## BaAl4Sb2O12 in I4/m, electrons
r2SCAN + SOC results
Seebeck coefficient at 900 K (doping 1e+18 per cm³): -539 μV/K
Seebeck coefficient at 900 K (doping 1e+19 per cm³): -342 μV/K
Seebeck coefficient at 900 K (doping 1e+20 per cm³): -160 μV/K

## ordered BaTe0.75Se0.25 in Cmmm, negative charge carriers (e⁻)
r2SCAN + SOC results
Seebeck coefficient at 900 K (doping 1e+18 per cm³): -636 μV/K
Seebeck coefficient at 900 K (doping 1e+19 per cm³): -438 μV/K
Seebeck coefficient at 900 K (doping 1e+20 per cm³): -245 μV/K
Seebeck coefficient at 900 K (doping 1e+21 per cm³): -89 μV/K

## AuYSrTe3 in P21/m, negative charge carriers (e⁻)
r2SCAN + SOC results
remark: The undoped crystal's own electrons and holes change the coefficient by 10 μV/K or more up to 10¹⁸ per cm³ at 600 K and up to 10¹⁹ at 900 K, and the second set's often at heavier doping and lower temperature too. Those values hang on the gap, and on giving electrons and holes the same relaxation time. r2SCAN usually makes a gap too narrow. HSE06 gives these bands a gap of 0.79 eV
Seebeck coefficient at 900 K (doping 1e+18 per cm³): -142 μV/K
Seebeck coefficient at 900 K (doping 1e+19 per cm³): -312 μV/K
Seebeck coefficient at 900 K (doping 1e+20 per cm³): -168 μV/K

## Ba3SrS4 in Cmmm, holes
HSE06 + SOC results
Seebeck coefficient at 900 K (doping 1e+18 per cm³): 785 μV/K
Seebeck coefficient at 900 K (doping 1e+19 per cm³): 587 μV/K
Seebeck coefficient at 900 K (doping 1e+20 per cm³): 391 μV/K
Seebeck coefficient at 900 K (doping 1e+21 per cm³): 206 μV/K